Calculated properties

| compound | space group | functional | n(Pt 5d) per atom summed over filled states | occupied Pt 5d band center relative to the Fermi level [eV] | n(Sn 5s) per atom summed over filled states | occupied Sn 5s band center relative to the Fermi level [eV] | n(Sn 5p) per atom summed over filled states | occupied Sn 5p band center relative to the Fermi level [eV] |
|---|---|---|---|---|---|---|---|---|
| Pt$_{7}$Sn$_{3}$ | C2/m | r2SCAN | 9.1 | -3.39 | 1.4 | -8.21 | 2.5 | -5.00 |